Computed values

We ran transition-state theory on rev-vdW-DF2//r2SCAN+rVV10 (no better than guessing on published processes) on the initial uptake of MoCl5 after the inhibitor (dimethylamino)trimethylsilane (100 Pa; a layer with a one-molecule gap in each cell wherever it stays) on clean Mo(110) vs. β-Si3N4(0001) bearing 6.0 OH/nm² and 6.0 NH/nm² (under 10 Pa of precursor) (remark: this method missed its lab check on sticking probabilities; first steps on ideal surfaces, not a film's selectivity; the slab has a lower form; this approach missed its lab check on selectivity; uptake on Mo(110) may be too high; uptake on hydroxylated Si3N4 is rough) and found that its decimal log of the ratio of uptake rates on Mo(110) and on OH-terminated Si3N4 at 250 °C is 4.0, its decimal log of the ratio of uptake rates on Mo(110) and on OH-terminated Si3N4 at 400 °C is 4.1 and its decimal log of the ratio of uptake rates on Mo(110) and on OH-terminated Si3N4 at 550 °C is 4.1.